{"compound": "InScY₂O₆", "space_group": "R3̄", "method": "QSGW", "photon energy at which the absorption coefficient reaches 10 μm⁻¹ [eV]": 7.496, "reflectivity at 589 nm [%]": 9.257, "index of refraction at 589 nm": 1.875, "absorption index k at 589 nm": 0.000, "index of refraction at 193 nm": 2.221, "absorption index k at 193 nm": 0.000}